Simulation summary

A two-dimensional structure of ordered SnS0.5Te0.5 was studied in PBE, where its ionization potential equals 4.10 eV.
Ru2IrAg (C2/m) was studied in PBEsol, where its enthalpy of formation equals 0.39 eV/atom.
Within r2SCAN, Ca1 O6 Sr1 Ti2 (I-42m, no. 121) (uniaxial strain ε = +1% along [110]) is found to have an atomic volume of 11.7 Å^3/atom.
Within GW (G0W0 from PBEsol), LiBSiO4 (I-4) is found to have a theoretical band-gap energy of 9.43 eV.